Within PBEsol (partly with r2SCAN force constants) + T-matrix and Boltzmann transport, Cd on Mg's site in MgO (Fm-3m) (neutral, 1e20 defects/cm³) (remark: the same calculation in r2SCAN missed its lab check) is found to have a mean phonon-defect scattering rate from the force-constant change alone (2 THz) of 0.099 ns⁻¹, a mean phonon-defect scattering rate from the force-constant change alone (3 THz) of 0.54 ns⁻¹, a mean phonon-defect scattering rate from the force-constant change alone (4 THz) of 1.8 ns⁻¹, a mean phonon-defect scattering rate from the force-constant change alone (6 THz) of 11 ns⁻¹, a mean phonon-defect scattering rate from the force-constant change alone (8 THz) of 48 ns⁻¹ and a mean phonon-defect scattering rate from the force-constant change alone (12 THz) of 120 ns⁻¹.